First-principles data

Task: estimate the r2SCAN meta-GGA result for YbB$_{4}$ in P4/mbm, tetragonal.
Answer: B$_{0}$ 164 GPa

Q: What does r2SCAN+rVV10 give for ordered MgIn$_{0.2}$Al$_{1.8}$Te$_{4}$(121) surface in I-4, tetragonal?
A: The surface energy is 0.51 J m-2.

Task: estimate the r2SCAN meta-GGA result for Ni$_{2}$CuGa in I4/mmm, tetragonal.
Answer: cell volume per atom 11.3 Å^3/atom

Task: estimate the r2SCANh result for Zn$_{12}$PbSn$_{5}$Si$_{6}$P$_{24}$ in C2, monoclinic.
Answer: cell volume per atom 20.7 Å^3/atom

Task: estimate the a learned potential, on a structure that the potential relaxed and DFT didn't result for CoZn$_{2}$ in P4/mmm, tetragonal.
Answer: MLIP-relaxed volume (no DFT relaxation) 15.14 Å^3/atom, MLFF formation energy E$_{form}$ of the MLFF-optimised structure without DFT re-optimisation 0.006 eV atom⁻¹ and energy relative to competing phases from a machine-learning potential, on a geometry optimized with the potential but not with DFT 106 meV atom⁻¹

Q: What does r2SCAN+D4 give for VO2(IO3) in P2?
A: The magnetization M is 0.00 μB per atom.

Task: estimate the r2SCAN meta-GGA result for Cu$_{2}$BeGeS$_{4}$ in I-4, tetragonal.
Answer: magnetization M 0.00 μB per atom

Q: What does r2SCAN meta-GGA give for Pb$_{2}$AlTaO$_{6}$ in Fm-3m, cubic?
A: The modulus of elasticity in shear is 101 GPa and the elastic modulus is 257 GPa.

Q: What does a learned potential, on slabs that it relaxed and DFT didn't give for Zr$_{3}$C$_{2}$Te in P-3m1, trigonal?
A: The average surface energy of the equilibrium crystal shape from slabs relaxed with a machine-learned potential rather than DFT is 1.34 J m-2, the area fraction of the dominant facet family in the Wulff shape (MLIP-relaxed slabs, no DFT relaxation) is 58 %, the equilibrium morphology flatness from MLFF-optimised slabs without DFT re-optimisation is 1.73, the elongation of the equilibrium crystal shape from slabs relaxed with a machine-learned potential rather than DFT is 1 and the Wulff shape sphericity (MLIP-relaxed slabs, no DFT relaxation) is 0.83.

Q: What does r2SCAN meta-GGA give for Hf$_{2}$Sn$_{4}$Ta$_{2}$O$_{13}$ in P1, triclinic?
A: The cell volume per atom is 14.7 Å^3/atom.

Q: What does r2SCAN+rVV10 give for GeSiS$_{3}$ in P1, triclinic?
A: The cell volume per atom is 24.3 Å^3/atom.

Q: What does r2SCAN meta-GGA give for ThPd$_{2}$Ge$_{2}$ in I4/mmm, tetragonal?
A: The heat of formation is -0.84 eV atom⁻¹.

Q: What does r2SCAN meta-GGA give for a neutral O monovacancy ($\mathrm{V_{O}}$) in Ti$_{2}$SnO$_{6}$ in P-31m, trigonal (μ_O at the O-rich limit)?
A: The E$_{f}$ is 4.22 eV.

Q: What does r2SCAN meta-GGA give for Tl$_{3}$TaSe$_{4}$ in I-43m, cubic?
A: The mass density is 7.28 g cm⁻³, the energy above the convex hull of competing phases is -63 meV atom⁻¹ and the atomisation energy per atom is 3.75 eV atom⁻¹.

Task: estimate the r2SCAN meta-GGA result for Li$_{12}$Mg$_{5}$Zn$_{4}$S$_{15}$ in Imm2, orthorhombic.
Answer: mass density 2.39 g cm⁻³, energy above the convex hull of competing phases 23 meV atom⁻¹ and atomisation energy per atom 3.57 eV atom⁻¹

Q: What does r2SCAN meta-GGA give for Ba$_{12}$V$_{4}$O$_{19}$ in C2/m, monoclinic?
A: The heat of formation is -2.87 eV atom⁻¹.

Q: What does G₀W₀@r2SCAN (with r2SCAN's spin-orbit coupling added) give for ordered Cs$_{0.5}$Na$_{0.5}$Sn$_{0.25}$Si$_{2.75}$As$_{2.5}$P$_{0.5}$ in P1, triclinic?
A: The calculated spin-orbit-corrected G0W0 minimum direct gap is 2.11 eV and the calculated energy of the minimum direct gap above E$_{g}$ in G₀W₀ with SO coupling is 0.09 eV.

Task: estimate the r2SCAN meta-GGA result for ordered Ta$_{0.5}$Nb$_{0.5}$B$_{2}$ in P6/mmm, hexagonal.
Answer: cell volume per atom 9.2 Å^3/atom

Task: estimate the r2SCAN+U+rVV10 result for Fe$_{10}$O$_{11}$ in C2, monoclinic.
Answer: modulus of elasticity in shear 53 GPa and elastic modulus 141 GPa

Task: estimate the r2SCAN meta-GGA result for LiBTeO$_{5}$ in P-1, triclinic.
Answer: B$_{0}$ 139 GPa

Q: What does r2SCAN meta-GGA give for the (120) surface of Hf2Zn2GeSi in Pmn21 (slab: large)?
A: The OH adsorption energy (r2SCAN) is -1.54 eV.

Q: What does HSEsol give for YCu2ScTe4 in P2/m (no spin)?
A: The calculated min. direct gap is 1.16 eV and the mass density is 6.02 g cm⁻³.

Task: estimate the r2SCAN meta-GGA result for Nd$_{8}$O$_{9}$Se$_{3}$ in P2$_{1}$/m, monoclinic.
Answer: cell volume per atom 19.3 Å^3/atom

As measured, ZnO (wurtzite, P63mc) has a formation enthalpy of -83.2 kcal/mol.
Q: What does r2SCAN meta-GGA give for ZnO in Immm, orthorhombic?
A: The heat of formation is -1.51 eV atom⁻¹.